Simulation summary

rev-vdW-DF2 run on europium diselenide (I4/mcm) finished: μ_spin(Eu) = 6.69 μ_B
LAK run on europium titanate (Pm-3m) finished: μ_spin(Eu) = 6.72 μ_B
PBE0 run on IrEuGe3 (I4mm) finished: μ_spin(Eu) = 6.89 μ_B
PBE+D3 run on europium(II,III) sulfide (I-43d) finished: μ_spin(Eu) = 6.42 μ_B